Simulation summary

| Formula | Symmetry | System | Method | Remark | Result |
|---|---|---|---|---|---|
| ordered Hf0.5Zr0.5O2 | #7 | nitrogen dopant on an oxygen site (NO), on the O site with 2 Hf + 1 Zr neighbours at a mean 2.11 Å, net spin 1 μB at charge +2 and 0 μB at charge +1, in a metastable form at charge +1 | HISS | the host also self-traps holes; such barriers missed their lab check, and real ones can be far lower | hole capture barrier E_b (classical, CCD, initial charge state q = +1) 0.40 eV; Marcus hole-capture barrier, q = +1 0.41 eV |
| diffusion of subsurface O toward the Al/Ir-terminated IrAl(110) surface | - | the most weakly bound atom of an adsorbed layer of 5.9 O atoms/nm² (3 per cell), with the others left on the surface, from its most stable site up to 2.15 Å deep to that on the surface | RPBE + harmonic transition-state theory on rescaled rev-vdW-DF2 geometries and vibrations | not checked against measurements; metastable, as a structure with another adatom moved lies lower; rough, as the saddle is mainly a motion of other atoms; the saddle leads to a state with another adatom moved | log₁₀ rate constant (s⁻¹) at 200 °C 12.4; log₁₀ rate constant (s⁻¹) at 300 °C 12.5; log₁₀ rate constant (s⁻¹) at 400 °C 12.6 |
| GaAs | #216 | lithium interstitial at the Ga-core Lomer edge dislocation, Burgers vector 1/2⟨110⟩, line along ⟨110⟩, glide plane (001), core structure: 5/7 ring, one defect per 16.0 Å of line | DFT-r2SCAN | this method missed its lab check in Si; the clean dislocation would itself be charged; includes the potential of a charged line, which depends on the cell; the crystal between the cell's cores is strongly sheared | dislocation binding energy of the defect with charge +1, positive if attractive 0.68 eV |
| TaN | #189 | hafnium dopant on a tantalum site (HfTa), the lowest of the inequivalent sites | DFT-r2SCAN | not checked against measurements; may not be converged with the cell's size | Hf impurity formation energy, referenced to bulk Hf and bulk Ta -1.50 eV |
| CHCHCCHCHCHC_ads on rhodium (100) | - | - | rev-vdW-DF2 | - | sum of net atomic Bader charges over the adsorbate -0.80 e; adsorption-induced work function change at a coverage of one adsorbate per 1.16 nm² -0.78 eV; highest-frequency harmonic mode of the adsorbate 3062 cm-1 |
| gas-phase formation of Rh(CH2CHCH2)2(CH3S) and CH3CHCH2 from Rh(CH2CHCH2)3 and CH3SH by protonolysis | - | - | ωB97X-D3(BJ) | - | d(Rh-C) for the reacting bond of reactant 1 2.13 Å; Mayer bond index for the Rh-C bond that reacts in the first reactant 1.77; Hirshfeld charge of Rh in the first reactant 0.39 e; length of the hydrogen–sulfur bond that reacts in the second reactant 1.34 Å; MBO of the reacting H–S bond in reactant 2 0.98 |
| H/W(110) at a coverage of 7.1 atoms/nm² | - | recoil ejection of WH from the surface, kick along the outward normal to the group WH as a whole with ligands that it shared with its neighbours, which has 10 W-W, 2 W-H and 2 H-W bonds to the surface and whose W lies 1.07 Å below the highest atom, 0.85 nm² cell at 0 K, one trajectory after a recoil of 11.43 eV, the departing fragment being the kicked atoms with any ligands that hung on them, less any that have broken away | r2SCAN molecular dynamics | - | m_sph of the departing fragment at t = 167.08 fs 4.38 μB; m_sph of the departing fragment at t = 215.22 fs 4.51 μB; m_sph of the departing fragment at t = 267.94 fs 4.54 μB |
| 2H-MoS2 | P63/mmc | vacancy of S, net spin 0 μB at charge 0 and 1 μB at charge -1 | HISS | may be a broken-symmetry spin state; such values missed their lab check | vertical emission energy for radiative electron capture at charge state 0 0.66 eV; E_abs for electron photoemission to the conduction band from q = -1 (vertical) 0.95 eV; vertical luminescence energy for valence-band hole capture, initial defect charge -1 0.37 eV; E_abs for hole photoemission to the valence band from q = 0 (vertical) 0.66 eV |